Simulation summary

formula  space group  case  method  remark  isotropic ⁹¹Zr hyperfine coupling a [MHz]
ordered Hf₀.₅Zr₀.₅O₂  Pc, no. 7  complex formed by a C-for-O substitution and a Sr-for-Hf substitution, polar orthorhombic phase, Hf and Zr in alternate (001) planes, charge +1, spin 1/2, on the O site with 2 Hf and 2 Zr at a mean 2.19 Å, about C1 symmetry, nucleus: Zr with 6 O at 2.03 to 2.31 Å and 1 C at 2.28 Å, 2.28 Å from the atom with the most spin  HSE06  this charge is never the stable one; the isotropic part is numerically unsure by about 3 MHz; the isotropic part lacks core polarization  -22.2